Computed values

MgIn2SiN4 [I-42m] by r2SCAN => magnetic moment per atom 0.00 μ_B/atom
ScNiGa2 [No. 63] by r2SCAN => compression modulus 119 GPa
4H-SiC, Zn-for-Si substitution (Zn_Si) by r2SCAN, against HSE06's band edges => energy separation between the deepest defect level and the nearest band edge 1.47 eV
Pd8Au2Hg [No. 12], (40-3) face by r2SCAN => surface formation energy 1.52 J/m²
Tl2Ni3S4 [Fmmm] by HSE06 with spin-orbit coupling => theoretical bandgap energy 1.23 eV
Fe4AlGe [P3m1] by r2SCAN+rVV10 => maximum atomic magnetic moment μ_max 2.79 μ_B, μ0M 1.49 T, absolute DOS spin polarization at EF 54 %, lowest energy among non-FM spin configurations, referenced to FM 29 meV per magnetic atom
CoIn7Ga8Al16O48 [No. 5] by r2SCANh (remark: the magnetic order is undecided) => maximum atomic magnetic moment μ_max 3.07 μ_B, μ0M 0.05 T
SrMgSi2 [No. 62] by r2SCAN => shear modulus of elasticity 45 GPa, modulus of elasticity 107 GPa
ZnNiAs2O7 [No. 14] by r2SCAN+U => ρ 4.82 g/cm3, energy relative to competing phases 21 meV per atom
Mg3V2O8 [No. 64] by DD-RSH-CAM => theoretical lowest direct band-to-band transition energy minus band gap in DD-RSH-CAM 0.02 eV
Gd11InAl20O48 [F222], (010) surface by r2SCAN (remark: may be polar) => surface formation energy 2.06 J/m²
Ta3Co3C [Fd-3m] by r2SCAN => theoretical bandgap energy 0.00 eV
Ag2HgSnTe2Se2 [No. 5] by HSE06 => theoretical bandgap energy 0.52 eV
Al2MoO6 [No. 136] by r2SCAN+rVV10 => shear modulus of elasticity 135 GPa, modulus of elasticity 342 GPa
Li2Mn3F8 [No. 2] by r2SCAN+U => heat of formation -3.00 eV/atom
Cu2MgSnSe4 [No. 82] by r2SCAN => lowest formation energy of an AB + BA antisite defect pair 0.15 eV